Computed values

Al_Sc-V_O in cubic scandium(III) oxide in Ia3̄ (most stable configuration of each charge state) was studied in HSE06 hybrid DFT (remark: not checked against measurements), where its P_min (q = +2, E_F at VBM), lowest principal value of the elastic dipole tensor P_ij (P > 0 for expansion) equals -10.6 eV, its P_2 (principal elastic dipole components ordered P_1 ≤ P_2 ≤ P_3, positive = expansive), q = +2, E_F = E_VBM equals -6.1 eV and its P_max(q = +2, E_F = E_VBM), largest eigenvalue of the elastic dipole tensor (positive = expansion) equals -0.4 eV.